DFT results

Formula; Space group; System; Theory; Remark; Result
CrSi15N32; #148; -; r²SCAN; the magnetic order is undecided; "maximum atomic magnetic moment μ_max 1.82 μ_B; magnetic polarization J 0.07 T; min(E_non-FM) − E_FM 1 meV per magnetic atom"
Rh2As; Fm-3m; (110) surface, slab: large; RPBE; -; RPBE adsorption energy of CH3 0.94 eV
In3GaP4; P-43m; (100) surface; RPBE; -; energy of hydrogen adsorption with the revised Perdew–Burke–Ernzerhof (RPBE) functional 0.09 eV
barium scandium tungsten oxide (Ba3Sc2WO9); #164; (01-11) slab; G₀W₀@r2SCAN, with the vacuum from r2SCAN; "from the mean of two faces 2.1 eV apart; about 1.2 eV more on a face of like energy"; "depth of the G0W0 conduction band minimum below the vacuum level at the most stable surface 1.55 eV; IP (G0W0, most stable surface) 5.93 eV"
Na2Sn(SO4)2; R-3m; -; r²SCAN; -; incompressibility 53 GPa
cadmium zinc telluride (Cd4ZnTe5); #160; -; G₀W₀@r2SCAN (with r2SCAN's spin-orbit coupling added); -; "computed lowest direct G₀W₀ quasiparticle gap including SOC 1.52 eV; lowest direct bandgap relative to the fundamental bandgap (one-shot GW with spin-orbit interaction) 0.00 eV"
B2 PdCu; Pm-3m; -; r²SCAN; -; "shear modulus 49.9 GPa; Young's modulus 137 GPa"
uranium iridium carbide (U2IrC2); #139; -; r²SCAN; -; magnetic moment per atom 0.53 Bohr magnetons per atom
Nb3Te4; P63/m; -; r2SCAN+rVV10; -; "Wulff shape elongation 1.29; equilibrium crystal shape (ECS) flatness 1; largest {hkl} Wulff area fraction 45 %; area-weighted mean surface energy from the Wulff construction 0.72 J/m²; energy of formation of a 5 nm nanocrystal -0.411 eV atom⁻¹; sphericity (Wulff construction) 0.94"
chromium boride (Cr5B3); #140; (3 1 0) slab, treated as non-magnetic; r²SCAN; -; specific surface energy 3.86 J/m²
yttrium iron gallium oxide (Y3Fe2Ga3O12); #230; (1 1 0) slab; r2SCAN+U; -; specific surface energy 2.07 J/m²
tungsten boride (W2B); #140; (0 0 1) slab; RPBE; -; "energy of oxygen adsorption with the revised Perdew–Burke–Ernzerhof (RPBE) functional -1.71 eV; energy of nitrogen adsorption with the revised Perdew–Burke–Ernzerhof (RPBE) functional -1.78 eV; nitrogen adsorption energy minus oxygen adsorption energy calculated with the RPBE functional -0.071 eV"